β-Si3N4(0001) with 6.0 OH and 6.0 NH per nm², reaction O-H* + RuO4 → O-RuO3(OH)*, 1.50 nm² cell, gas at 10 Pa; transition-state theory on r²SCAN+rVV10 (remark: this method missed its lab check on sticking probabilities; the product can fall back, so it assumes a further step that takes 1 s; the slab has a lower form); log10 of the net rate per site in s⁻¹, ignoring competing reactions (150 °C): -19.0; log10 of the net rate per site in s⁻¹, ignoring competing reactions (250 °C): -17.7; log10 of the net rate per site in s⁻¹, ignoring competing reactions (350 °C): -16.8; log10 of the net rate per site in s⁻¹, ignoring competing reactions (450 °C): -16.2
OH-terminated amorphous HfO2 (6.7 OH nm⁻²), reaction O-H* + Hf(OtBu)4 → O-Hf(OtBu)3* + tBuOH (Hf(OtBu)4 = tetrakis(tert-butoxo)hafnium) at a full inhibitor layer of butanethiol (bound by BuSH + OH* → C4H9S* + H2O; 3.3 per nm²), surface cell area 1.19 nm², p = 10 Pa; transition-state theory on ωB97M-V//r²SCAN+rVV10 (remark: not checked against measurements; a surface atom is drawn up, over an unknown barrier; an unconfirmed saddle; crowded by its periodic images; one patch of a glass that a learned potential made; with estimated vibrations); log10 of the net rate per site in s⁻¹, ignoring competing reactions (150 °C): -10.4; log10 of the net rate per site in s⁻¹, ignoring competing reactions (250 °C): -9.8; log10 of the net rate per site in s⁻¹, ignoring competing reactions (350 °C): -9.4
bare Mo(110) slab, reaction MoCl5 → MoCl4* + Cl* at a full inhibitor layer of bis(dimethylamino)dimethylsilane (bound by SiMe2(NMe2)2 → SiC6H17N2* + ½ H2; 2.0 per nm²), less one molecule per cell,, surface cell area 1.54 nm², p = 10 Pa; transition-state theory on optB88-vdW//r²SCAN+rVV10 (remark: not checked against measurements; an upper limit; its electronic state is in doubt; other bonds change too; with estimated vibrations); log10 of the net rate per site in s⁻¹, ignoring competing reactions (250 °C): 4.1; log10 of the net rate per site in s⁻¹, ignoring competing reactions (400 °C): 4.1; log10 of the net rate per site in s⁻¹, ignoring competing reactions (550 °C): 4.0
methylated amorphous SiO2 (a model of SiOCH), with 2.8 Si-CH3 and 1.4 OH per nm², reaction O-H* + Ru(EtCp)2 → O-Ru(EtCp)* + EtCpH (Ru(EtCp)2 = bis(ethylcyclopentadienyl)ruthenium) at a full inhibitor layer of tris(dimethylamino)(methyl)silane (bound by SiMe(NMe2)3 + H* → SiC5H15N2* + C2H7N; 0.7 per nm²), 1.45 nm² cell, gas at 10 Pa; transition-state theory on HSE06-D3(BJ)//r²SCAN+rVV10 (remark: not checked against measurements; one patch of a glass that a learned potential made; the slab may have a lower form; with estimated vibrations); log10 of the net rate per site in s⁻¹, ignoring competing reactions (150 °C): -24.8; log10 of the net rate per site in s⁻¹, ignoring competing reactions (250 °C): -19.3; log10 of the net rate per site in s⁻¹, ignoring competing reactions (350 °C): -16.0
bare Ru(0001), reaction [C3H8N]* + Hf(NMe2)4 → NMe2* + [C3H8N]Hf(NMe2)3* (Hf(NMe2)4 = tetrakis(dimethylamido)hafnium) at a full inhibitor layer of trimethylamine (bound by NMe3 → C3H8N* + ½ H2; 3.2 per nm²), less one molecule per cell,, 1.57 nm² cell, gas at 10 Pa; transition-state theory on optB88-vdW//r²SCAN+rVV10 (remark: not checked against measurements; from a constrained structure, not a true saddle; the product can fall back, so it assumes a further step that takes 1 s; with estimated vibrations); log10 of the net rate per site in s⁻¹, ignoring competing reactions (150 °C): -13.4; log10 of the net rate per site in s⁻¹, ignoring competing reactions (250 °C): -14.7; log10 of the net rate per site in s⁻¹, ignoring competing reactions (350 °C): -15.5
(2×1)-reconstructed Si(100) with each dimer capped by one NH2 and one H (NH2 groups all on the same side of the row), reaction C4H9S* → C4H8 + SH* at a full inhibitor layer of butanethiol (bound by BuSH + NH2* → C4H9S* + NH3; 3.4 per nm²), A = 1.18 nm² per cell; transition-state theory on r²SCAN+rVV10 (remark: this method missed its lab check on layers' densities and losses); log10 of the net rate per site in s⁻¹, ignoring competing reactions (150 °C): -14.4; log10 of the net rate per site in s⁻¹, ignoring competing reactions (250 °C): -8.9; log10 of the net rate per site in s⁻¹, ignoring competing reactions (350 °C): -5.1; log10 of the net rate per site in s⁻¹, ignoring competing reactions (450 °C): -2.3
bare TiN(100) surface, reaction Ru(chd)(CO)3 → C9H7O3Ru* + H* (by C-H scission, on the surface's metal atoms; Ru(chd)(CO)3 = tricarbonyl(1,3-cyclohexadiene)ruthenium) at a full inhibitor layer of butanethiol (bound by BuSH → C4H9S* + ½ H2; 5.6 per nm²), surface cell area 1.78 nm², p = 10 Pa; transition-state theory on rev-vdW-DF2//r²SCAN+rVV10 (remark: not checked against measurements; from a constrained structure, not a true saddle; its electronic state is in doubt; the final products' energy is unknown; the inhibitors move aside, over an unknown barrier; the reference layer relaxed to a lower form; with estimated vibrations); log10 of the net rate per site in s⁻¹, ignoring competing reactions (150 °C): -64.0; log10 of the net rate per site in s⁻¹, ignoring competing reactions (250 °C): -52.1; log10 of the net rate per site in s⁻¹, ignoring competing reactions (350 °C): -44.0
bare W(110) slab, reaction C6H6N* + H2 → aniline + H* at a full inhibitor layer of aniline (bound by aniline → C6H6N* + ½ H2; 2.0 per nm²), surface cell area 1.48 nm², p = 10 Pa; transition-state theory on r²SCAN+rVV10 (remark: this method missed its lab check on layers' densities and losses; a barrierless path may exist; includes a rearrangement of the surface; the adsorbed molecule has a nearly broken bond; the saddle covers only part of the step); log10 of the net rate per site in s⁻¹, ignoring competing reactions (150 °C): -23.6; log10 of the net rate per site in s⁻¹, ignoring competing reactions (250 °C): -15.2; log10 of the net rate per site in s⁻¹, ignoring competing reactions (350 °C): -9.6; log10 of the net rate per site in s⁻¹, ignoring competing reactions (450 °C): -6.3
amorphous Al2O3 with 7.2 OH per nm², reaction OH* + Hthd → thd* + H2O (Hthd = 2,2,6,6-tetramethyl-3,5-heptanedione (enol)), 2.22 nm² cell, gas at 10 Pa; transition-state theory on HSE06-D3(BJ)//r²SCAN+rVV10 (remark: r2SCAN+rVV10 missed its lab check on sticking probabilities; one patch of a glass that a learned potential made; the slab has a lower form); log10 of the net rate per site in s⁻¹, ignoring competing reactions (150 °C): 4.2; log10 of the net rate per site in s⁻¹, ignoring competing reactions (250 °C): 4.1; log10 of the net rate per site in s⁻¹, ignoring competing reactions (350 °C): 3.4; log10 of the net rate per site in s⁻¹, ignoring competing reactions (450 °C): 2.7
bare Pt(111) slab, reaction Hf(NEtMe)4 → Hf(NEtMe)3* + NEtMe* (Hf(NEtMe)4 = tetrakis(ethylmethylamido)hafnium), surface cell area 1.07 nm², p = 10 Pa; transition-state theory on r²SCAN+rVV10 (remark: this method missed its lab check on sticking probabilities; crowded by its periodic images; its electronic state is in doubt; the product can fall back, so it assumes a further step that takes 1 s; the saddle may be that of another motion); log10 of the net rate per site in s⁻¹, ignoring competing reactions (150 °C): -0.7; log10 of the net rate per site in s⁻¹, ignoring competing reactions (250 °C): -0.4; log10 of the net rate per site in s⁻¹, ignoring competing reactions (350 °C): -0.2; log10 of the net rate per site in s⁻¹, ignoring competing reactions (450 °C): -0.1
clean C54-TiSi2(001) surface, reaction [C4H9O3P]H* + Hf(NMe2)4 → [C4H9O3P]Hf(NMe2)3* + HNMe2 (Hf(NMe2)4 = tetrakis(dimethylamido)hafnium) at a full inhibitor layer of butylphosphonic acid (bound by BuPO3H2 → PC4H10O3* + H*; 3.8 per nm²), less one molecule per cell,, surface cell area 1.57 nm², p = 10 Pa; transition-state theory on rev-vdW-DF2//r²SCAN+rVV10 (remark: not checked against measurements; a chelated product may be lower; from a constrained structure, not a true saddle; the slab has a lower form; the true top may be higher; with estimated vibrations); log10 of the net rate per site in s⁻¹, ignoring competing reactions (150 °C): -4.4; log10 of the net rate per site in s⁻¹, ignoring competing reactions (250 °C): -4.9; log10 of the net rate per site in s⁻¹, ignoring competing reactions (350 °C): -5.2
wurtzite-type CoO(0001) surface with a bridging OH coverage of 5.7 nm⁻² (model of the native oxide of Co), reaction [C4H9S]* + Hf(NMe2)4 → NMe2* + [C4H9S]Hf(NMe2)3 (Hf(NMe2)4 = tetrakis(dimethylamido)hafnium) at a full inhibitor layer of butanethiol (bound by BuSH + OH* → C4H9S* + H2O; 5.7 per nm²), less one molecule per cell,, surface cell area 1.40 nm², p = 10 Pa; transition-state theory on rev-vdW-DF2//r²SCAN+rVV10 (remark: not checked against measurements; from a constrained structure, not a true saddle; the final products' energy is unknown; this method nearly closes the oxide's gap; with estimated vibrations); log10 of the net rate per site in s⁻¹, ignoring competing reactions (150 °C): -60.1; log10 of the net rate per site in s⁻¹, ignoring competing reactions (250 °C): -49.7; log10 of the net rate per site in s⁻¹, ignoring competing reactions (350 °C): -42.5
bare Cu(111) slab, reaction Hf(NMe2)4 → C8H23HfN4* + H* (by C-H scission; Hf(NMe2)4 = tetrakis(dimethylamido)hafnium) at a full inhibitor layer of hexafluoroacetylacetone (enol) (bound by Hhfac → C5HO2F6* + ½ H2; 2.7 per nm²), less one molecule per cell,, surface cell area 1.48 nm², p = 10 Pa; transition-state theory on r²SCAN+rVV10 (remark: not checked against measurements; a product has no bond to the surface, and might desorb; an unconfirmed saddle; assumes that the H is carried off; the inhibitors move aside, over an unknown barrier; with estimated vibrations); log10 of the net rate per site in s⁻¹, ignoring competing reactions (150 °C): 1.4; log10 of the net rate per site in s⁻¹, ignoring competing reactions (250 °C): 0.1; log10 of the net rate per site in s⁻¹, ignoring competing reactions (350 °C): -0.7
Mo native oxide, modeled as a-MoO3 with 4.1 OH/nm², reaction Hf(NMe2)4 → Hf(NMe2)3* + NMe2* (Hf(NMe2)4 = tetrakis(dimethylamido)hafnium) at a full inhibitor layer of acetic acid (bound by AcOH + OH* → C2H3O2* + H2O; 4.1 per nm²), less one molecule per cell,, surface cell area 1.46 nm², p = 10 Pa; transition-state theory on r²SCAN+rVV10 (remark: not checked against measurements; a structure isn't fully relaxed; from a constrained structure, not a true saddle; its electronic state is in doubt; one patch of a glass that a learned potential made; other bonds change too; the product can fall back, so it assumes a further step that takes 1 s; the reference layer relaxed to a lower form; with estimated vibrations); log10 of the net rate per site in s⁻¹, ignoring competing reactions (150 °C): 0.7; log10 of the net rate per site in s⁻¹, ignoring competing reactions (250 °C): 0.5; log10 of the net rate per site in s⁻¹, ignoring competing reactions (350 °C): -1.8
amorphous TiO2 with 4.1 OH per nm², reaction C2H5O* + H2 → EtOH + H* at a full inhibitor layer of ethanol (bound by EtOH + OH* → C2H5O* + H2O; 4.1 per nm²), 1.46 nm² cell, gas at 10 Pa; transition-state theory on HSE06-D3(BJ)//r²SCAN+rVV10 (remark: r2SCAN+rVV10 missed its lab check on layers' densities and losses; one patch of a glass that a learned potential made; the loss may only thin the layer); log10 of the net rate per site in s⁻¹, ignoring competing reactions (150 °C): -12.9; log10 of the net rate per site in s⁻¹, ignoring competing reactions (250 °C): -10.0; log10 of the net rate per site in s⁻¹, ignoring competing reactions (350 °C): -8.0; log10 of the net rate per site in s⁻¹, ignoring competing reactions (450 °C): -6.6
amorphous Si2N2O with 1.7 NH2, 3.4 OH and 3.4 NH per nm², reaction O-H* + Si2H6 → O-SiH2(SiH3)* + H2, 1.18 nm² cell, gas at 10 Pa; transition-state theory on rev-vdW-DF2//r²SCAN+rVV10 (remark: this method missed its lab check on sticking probabilities; its edge-sharing tetrahedra may be unusually reactive; one patch of a glass that a learned potential made; the slab has a lower form); log10 of the net rate per site in s⁻¹, ignoring competing reactions (150 °C): -10.5; log10 of the net rate per site in s⁻¹, ignoring competing reactions (250 °C): -8.4; log10 of the net rate per site in s⁻¹, ignoring competing reactions (350 °C): -6.9; log10 of the net rate per site in s⁻¹, ignoring competing reactions (450 °C): -5.8